Computed values

Within LDA on r2SCAN+rVV10 geometries, As in place of N at the 180° domain wall on (21-30) in wurtzite GaN (an IDB* with a kink every 2½ cells, whose step moves those kinks, charge 0, one defect per 87 Å² of wall) (remark: not checked against measurements) is found to have a barrier for the wall to step through the defect (easier direction) of 0.889 eV, a barrier for the wall to step through the defect (harder direction) of 0.899 eV, a highest overall climb for the wall to pass the defect (easier direction) of 1.266 eV, a highest overall climb for the wall to pass the defect (harder direction) of 1.302 eV and a barrier for the same area of wall without the defect of 1.146 eV. Within r2SCAN+rVV10, a single Ir adatom on α-cristobalite SiO2(101) with 4.9 Si-H per nm² (including any reaction with the surface) (remark: this method missed its lab check; may include a change of the surface itself; it reacts with the surface, and a lower structure may well be missing) is found to have a binding energy against the free atom (positive if bound) of 3.55 eV. Within RPBE on r2SCAN+rVV10 geometries, one Fe atom on free-standing pristine monolayer 1H-MoTe2 (remark: not checked against measurements; a trap on the path costs more to leave; assumes that the spin changes freely) is found to have a barrier to pass through the sheet from where it lands of 0.80 eV. Within HSE06 hybrid DFT, a C substitutional on Ga (C(Ga)) in GaAs (remark: this method missed its lab check) is found to have a highest stable charge of 1 e and a lowest stable charge of 0.00 e. Within r2SCAN meta-GGA, polar orthorhombic (Pca21) Hf0.5Zr0.5O2 with Ce on 6.25% of the cation sites ((001) film at 0% biaxial strain, one quasi-random Hf15Zr15Ce2O64 cell, single domain, axis 1 the long one and 3 along the polarization as counted from fluorite) (remark: not checked against measurements) is found to have a piezoelectric constant d33,f of a clamped film (along its normal) of -3.75 pm/V. Within rev-vdW-DF2, the reaction AlH(hfac)* → Al(hfac)* + H* on Ru(0001) (hfac: hexafluoroacetylacetonate) (remark: this method puts whole depositions too far uphill) is found to have a reaction energy (each species adsorbed separately) of -0.27 eV. Within HSE06-D3(BJ)//r2SCAN+rVV10, the reaction Mo(CO)6 → Mo(CO)5* + CO at a full inhibitor layer of trichloro(propyl)silane (bound by Si(nPr)Cl3 + H* → SiC3H7Cl2* + HCl; 2.7 per nm²), less one molecule per cell, on a-Al₂O₃ (7.2 OH/nm²) (1.11 nm² cell) (remark: not checked against measurements; an unconfirmed saddle; one patch of a glass that a learned potential made; the slab has a lower form) is found to have a transition-state energy (relative to the separated reactants) of 0.62 eV and an activation barrier (from the adsorbed state) of 1.55 eV. Within CCSD(T)//ωB97X-D3(BJ), H⁺ fragment ion production via e⁻ + BH₃(CO) → BH₂(CO) + H⁺ + 2e⁻ in the gas phase (remark: not checked against measurements) is found to have a thermochemical threshold energy at 0 K of 16.94 eV.